Bi2IrO6 (space group P42/mnm)
functional: r²SCAN
flatness of the equilibrium crystal habit: 1
fraction of the Wulff shape covered by the predominant {hkl} family: 51 %
average surface energy of the equilibrium crystal shape: 0.51 J m⁻²

wurtz-stannite Cu₂MgSiSe₄
functional: r2SCAN+rVV10
flatness of the equilibrium crystal habit: 1.43
fraction of the Wulff shape covered by the predominant {hkl} family: 36 %
average surface energy of the equilibrium crystal shape: 0.47 J m⁻²

orthorhombic Sr₂GeSe₄ (space group Ama2, No. 40)
functional: r2SCAN+rVV10
flatness of the equilibrium crystal habit: 1.06
average surface energy of the equilibrium crystal shape: 0.52 J m⁻²

monoclinic SrZrGe₂O₇ (space group C2, No. 5)
functional: r2SCAN+rVV10
remark: with most of the surface rearranged
flatness of the equilibrium crystal habit: 1.08

trigonal ordered HgSe₀.₂S₀.₈ (space group P3m1, No. 156)
functional: r2SCAN+rVV10
flatness of the equilibrium crystal habit: 1
average surface energy of the equilibrium crystal shape: 0.336 J m⁻²

InSb3F18 (space group P-3c1)
functional: r²SCAN
flatness of the equilibrium crystal habit: 1

orthorhombic Hg₂ZnTeSe₂ (space group Cmc2₁, No. 36)
functional: r2SCAN+rVV10
flatness of the equilibrium crystal habit: 1.05
fraction of the Wulff shape covered by the predominant {hkl} family: 26 %
average surface energy of the equilibrium crystal shape: 0.332 J m⁻²
formation energy of a 5 nm nanoparticle: -0.281 eV/atom

orthorhombic MgCd₂S₃ (space group Cmc2₁, No. 36)
functional: r2SCAN+rVV10
flatness of the equilibrium crystal habit: 1.01
average surface energy of the equilibrium crystal shape: 0.671 J m⁻²
formation energy of a 5 nm nanoparticle: -0.941 eV/atom